First-principles data

With GFN1-xTB (tight binding), we obtain for RuRh₈ (I4/mmm, No. 139) (-1% biaxial strain in the (001) plane) a strain-induced change in total energy of 2.724 meV/atom and a direction-averaged in-plane stress σ_ip (positive for tension) of -3.352 GPa. Calculations on MgIrRhAl (F-43m) (+2% biaxial strain in the (001) plane) with PET-OMat-S (machine-learned potential) yield a strain-induced change in total energy of 10.63 meV/atom and a direction-averaged in-plane stress σ_ip (positive for tension) of 5.947 GPa. With DFT (PBEsol), we obtain for Pt₃AuPd₂Cu₆ (I4mm, No. 107) (+1.5% biaxial strain in the (100) plane) a strain-induced change in total energy of 3.749 meV/atom and a direction-averaged in-plane stress σ_ip (positive for tension) of 2.891 GPa. Calculations on Rh7Ag (Fm-3m) (-1.2% biaxial strain in the (001) plane) with GFN1-xTB (tight binding) yield a strain-induced change in total energy of 3.119 meV/atom and a direction-averaged in-plane stress σ_ip (positive for tension) of -3.032 GPa.